DFT (PBE) gives orthorhombic MnPtNi2 (Pmmm) (uniaxially strained by +1% along [001]) a largest Mn–ligand distance in the first coordination shell of 2.696 Å and an average lateral strain of -0.337 %. r2SCAN meta-GGA predicts that Sr2HfPbO6 (P4/mmm) has a mass density of 7.526 g/cc, a mean nearest-neighbor separation of 2.240 Å, a lattice parameter a of 4.174 Å, a unit-cell edge length c of 8.322 Å and a mean distance d_avg of the 6 nearest atoms from the Pb site of 2.100 Å. r2SCAN meta-GGA gives tetragonal YInN2 (P4/mmm) (remark: doubtful: it includes the strain energy of another functional's geometry) an energy difference ΔE with respect to the Cmmm ordered configuration of 32.15 meV/atom. PET-OMat-S (machine-learned potential) predicts that monoclinic Ni8GeSi7 (Pm) has a V/N of 12.3 Å^3/atom.